Computed values

## KNaSrCaI6 (space group R3, no. 146), ε_[11-20] = +2%, uniaxial
HSE06 results
calculated smallest valence-to-conduction band gap at the same k-point: 5.144 eV

## Pd2AuSn (space group P4/mmm, no. 123)
PBEsol results
C33: 177.2 GPa
C44: 23.12 GPa
isotropic Poisson ratio (VRH): 0.434
isotropic aggregate VP: 3.793 km/s
transverse wave speed cT in a polycrystalline solid: 1.291 km/s
Debye temperature from elastic constants: 171.6 K

## SmLa2O4Cl (space group P4/mmm, no. 123)
PBEsol+SOC results
density of electronic states g(E) within roughly 0.2 eV on either side of the Fermi level: 0.790 states/eV per atom
maximum local spin moment: 4.935 Bohr magnetons
maximum absolute site-resolved orbital moment m_orb: 1.810 Bohr magnetons

## CaB2S4 (space group I4/m, no. 87)
HSE06 results
calculated band gap: 3.8 eV

## CaRu2BSi2 (space group P4/mmm, no. 123)
RPA@r2SCAN results
formation energy: -0.5 eV per atom

## Mn2CoGe (space group F-43m, no. 216), under 16 GPa
HSE06 results
calculated band gap: 0.0 eV

## ZrNI (space group P4/nmm, no. 129)
rev-vdW-DF2 results
volumetric mass density: 5.847 g/cc
mean distance to the closest neighbouring atom: 2.533 Å
cell parameter a: 3.792 Å
c-axis length: 9.169 Å
average Zr-site bond length (4 nearest neighbors): 2.132 Å
observed: ZrNI (FeOCl type, Pmmn): density = 5.31 g/cm³ (X-ray density, X-ray powder diffraction)

## La5Cd2Sn (space group I4/mcm, no. 140), under biaxial strain of -3.6% in the (001) plane
r2SCAN results
remark: doubtful
minimum distance from La to its nearest neighbors: 3.343 Å

## TiNi4Al5 (space group P4/mmm, no. 123)
PBEsol results
density of electronic states g(E) within roughly 0.2 eV on either side of the Fermi level: 0.502 states/eV per atom

## Ba5Se4Te (space group I4/m, no. 87)
LDA results
remark: doubtful
effective mass of electrons: 0.34 m₀

## HfFeNi6 (space group P4/mmm, no. 123)
r2SCAN results
magnetic moment per atom: 0.7 μB per atom

## Cd5Zn2Se2Te5 (space group R3m), +1.6% uniaxial strain along [0001]
SevenNet-0 (machine-learned potential) results
E_strain: 1.150 meV/atom
uniaxial stress σ (positive in tension): 0.717 GPa